Calculations on AgAlMg2Te4 (I-42m) (temperature: 300, carriers: holes, doping: 19) with r2SCAN yield a μ_h (AMSET, 300 K, second-best axis) of 34 cm² V⁻¹ s⁻¹, a relative contribution of polar optical phonons to hole scattering in the pure crystal at room temperature of 94 %, an intrinsic hole–polar-phonon scattering rate at room temperature of 51.5 per ps, a μ_h (p = 10¹⁹ cm⁻³, 300 K, AMSET) of 34 cm² V⁻¹ s⁻¹, an electrical conductivity σ computed with AMSET for 10¹⁹ cm⁻³ hole doping at room temperature of 54 S/cm and a maximum p-type power factor along the best axis at room temperature from AMSET of 15.5 μW/(cm K²). With r2SCAN, we obtain for AgAlCd2Se4 (Pmn21) (temperature: 300, carriers: holes, doping: 19) a μ_h (AMSET, 300 K, second-best axis) of 9 cm² V⁻¹ s⁻¹, a relative contribution of polar optical phonons to hole scattering in the pure crystal at room temperature of 94 %, an intrinsic hole–polar-phonon scattering rate at room temperature of 107.3 per ps, a μ_h (p = 10¹⁹ cm⁻³, 300 K, AMSET) of 16 cm² V⁻¹ s⁻¹, an electrical conductivity σ computed with AMSET for 10¹⁹ cm⁻³ hole doping at room temperature of 26 S/cm and a maximum p-type power factor along the best axis at room temperature from AMSET of 9.9 μW/(cm K²). With r2SCAN, we obtain for ilmenite-type LN (R-3) (temperature: 300, carriers: holes, doping: 19) a μ_h (AMSET, 300 K, second-best axis) of 11 cm² V⁻¹ s⁻¹, a relative contribution of polar optical phonons to hole scattering in the pure crystal at room temperature of 94 %, an intrinsic hole–polar-phonon scattering rate at room temperature of 76.8 per ps, a μ_h (p = 10¹⁹ cm⁻³, 300 K, AMSET) of 10 cm² V⁻¹ s⁻¹, an electrical conductivity σ computed with AMSET for 10¹⁹ cm⁻³ hole doping at room temperature of 16 S/cm and a maximum p-type power factor along the best axis at room temperature from AMSET of 61.4 μW/(cm K²).